{"formula": "RuPtGa2", "sg": "P4/mmm", "xc": "DFT-r2SCAN", "product of resistivity and electron mean free path along the least favourable axis [×10⁻¹⁶ Ω m²]": 20.1}
{"formula": "GaSeS", "sg": "P1", "xc": "r2SCAN + spin-orbit coupling", "Eg (r2SCAN+SOC) [eV]": 1.21}
{"formula": "C12H19BO3", "sg": "P-1", "xc": "r2SCAN+rVV10", "electron effective mass at 3° from the a axis [m_e]": 1.7, "electron mass 8° off the [01−1] direction [m_e]": 7.8, "electron mass 16° off the [1−1−1] direction [m_e]": 35}
{"formula": "Cu13Ge3WS16", "sg": "P-43n", "xc": "DFT-r2SCAN", "DOS at the Fermi level (SOC included) [per eV per atom]": 0.28}
{"formula": "In3GaBi", "sg": "P21/m", "xc": "r2SCAN+rVV10", "Drude plasma frequency [eV]": 4.85, "rms Fermi velocity ⟨v_F²⟩^(1/2) [×10⁵ m/s]": 8.47, "bulk resistivity × electron mean free path [×10⁻¹⁶ Ω m²]": 19.0, "min. plasma freq. [eV]": 4.46, "Drude plasma energy (maximum over directions) [eV]": 5.29, "resistivity–mean free path product along the best axis [×10⁻¹⁶ Ω m²]": 16.3}
{"formula": "Cs4AgSb2Cl12", "sg": "R-3m", "xc": "r2SCAN+rVV10", "Cs 5p orbital occupancy per atom": 6.0, "mean energy of the filled cesium 5p states measured from the Fermi level [eV]": -7.69, "Ag 4d orbital occupancy per atom": 9.7, "mean energy of the filled silver 4d states measured from the Fermi level [eV]": -3.25, "Sb 5s orbital occupancy per atom": 1.8, "mean energy of the filled antimony 5s states measured from the Fermi level [eV]": -8.20}
{"formula": "CaSc2AlO", "sg": "P4/mmm", "xc": "DFT-r2SCAN", "11 component of the elastic stiffness tensor in Voigt notation [GPa]": 163, "12 component of the elastic stiffness tensor in Voigt notation [GPa]": 74.0, "13 component of the elastic stiffness tensor in Voigt notation [GPa]": 37.0, "33 component of the elastic stiffness tensor in Voigt notation [GPa]": 170, "44 component of the elastic stiffness tensor in Voigt notation [GPa]": 64.8, "66 component of the elastic stiffness tensor in Voigt notation [GPa]": 79.1}
{"formula": "NbNpTlO6", "sg": "P-31c", "xc": "DFT-r2SCAN", "magnetic moment per atom [μB/atom]": 0.11}
{"formula": "Ni4YGe2", "sg": "P42/mnm", "xc": "DFT-r2SCAN", "Ge 4p orbital occupancy per atom": 3.2, "mean energy of the filled germanium 4p states measured from the Fermi level [eV]": -3.82}
{"formula": "ScNiRuGa", "sg": "F-43m", "xc": "DFT-r2SCAN", "unscreened free-electron (Drude) plasma energy [eV]": 2.86, "lowest-energy plasmon [eV]": 15.38, "percentage of solar radiation absorbed by an opaque slab [%]": 45, "fraction of daylight transmitted by a 10-nm-thick film [%]": 31, "avg. Im ε_inter for λ from 800 to 2500 nm": 46}
{"formula": "Au2Ga3Al", "sg": "P-4m2", "xc": "DFT-r2SCAN", "compression modulus [GPa]": 94}
{"formula": "Fe7Ba7F34", "sg": "C2/m", "xc": "DFT-HSE06", "largest magnitude of the magnetisation integrated over one Fe-centred atomic sphere [μ_B]": 4.10, "largest magnitude of the magnetisation integrated over one F-centred atomic sphere [μ_B]": 0.10}